First-principles data

| compound | space group | system | method | remark | result |
|---|---|---|---|---|---|
| MoBr4 adsorbate on the silicon-terminated (112) face of tetragonal-phase MoSi2 | - | - | rev-vdW-DF2 | - | ΔE_ZPE upon adsorption 0.01 eV; net Bader charge of the adsorbate -1.05 e; work-function difference between the surface with and without the adsorbate, one adsorbate per 1.24 nm² 0.33 eV; highest adsorbate normal-mode frequency (harmonic approximation) 236 cm^-1 |
| breakup of surface-bound HCO into surface-bound CH and O fragments on (021)-oriented, Si-terminated C49 TiSi2 (crystal axes chosen so that a < c < b) | - | - | rev-vdW-DF2 | not checked against measurements | reaction energy with each species adsorbed separately -1.92 eV |
| Langmuir–Hinshelwood reaction O* + H2O* → 2 OH* on Rh(211) | - | - | harmonic transition-state theory on optB88-vdW//rev-vdW-DF2 | the same calculation in rev-vdW-DF2 missed its lab check on barriers; the barrier may be too low, as DFT didn't follow the whole path; a lower minimum lies just before the saddle | log10 of the forward rate constant in s⁻¹ at 200 °C, per site at unit coverages 11.6; log10 of the forward rate constant in s⁻¹ at 300 °C, per site at unit coverages 11.5; log10 of the forward rate constant in s⁻¹ at 400 °C, per site at unit coverages 11.4 |
| CO/fluorinated β-Ga2O3(010) (F_t 2.9 nm⁻², F_br 8.7 nm⁻²) | - | coverage 0.73 per nm², intact | HSE06-D3//r2SCAN+rVV10 | not checked against measurements; the surface is metastable, as it has a lower form | adsorption energy, defined as E(adsorbate/surface) − E(surface) − E(free adsorbate) -0.75 eV |
| reaction Ti(C6H6)2(g) + Al(CH3)3(g) + 39/2 H2(g) → TiAl(s) + 15 CH4(g) | - | - | r2SCAN+rVV10//rev-vdW-DF2 | this method missed its lab check, putting depositions too far uphill | ΔEel for the reaction -17.41 eV; ΔG at 200 °C with each gas at 1 bar -11.09 eV; ΔG at 300 °C with each gas at 1 bar -10.41 eV; ΔG at 400 °C with each gas at 1 bar -9.65 eV |
| HfSiO4 | I41/amd | vacancy of O, net spin 1 μB at charge -1 and 0 μB at charge -2 | DD-r2SCAN | one charge is never the lowest (negative U); the spin is unsure; a lower electronic state was found | offset ΔQ of the potential energy curve minima for charge states -1 and -2 3.42 amu^½ Å; maximum atomic displacement between charge states -1 and -2 0.23 Å |
| amorphous In-Ga-O with In:Ga = 1:1 | - | Ga atom (bonded to 5 O at 1.86 to 2.22 Å), defect-free, quenched sample 4 | r2SCAN with semicore states | such values missed their lab check; a learned potential made the glass | NQCC C_Q for Ga-71 -21.1 MHz |
| Al | Fm-3m, cubic | pair of substitutional Cu and Ti atoms on the Al sublattice, 108-site supercell, 4.03 Å apart, on lattice sites 3.99 Å apart, sharing 4 host neighbours | r2SCAN | - | excess relaxation volume of the pair over the two separated defects combined 0.6 Å3; largest displacement among the host lattice atoms 0.05 Å; Cu Bader charge -0.83 e; shortest Cu-Al interatomic distance 2.75 Å; off-centre shift of copper relative to its lattice site 0.05 Å; Ti Bader charge 0.91 e |